DFT results

HSE06+SOC predicts that p-type transport in beta-indium(II) selenide has a highest power factor over relaxation time (300 K) of 5.5 ×10¹⁰ W/(m K² s) and a highest power factor over relaxation time (900 K) of 23 ×10¹⁰ W/(m K² s).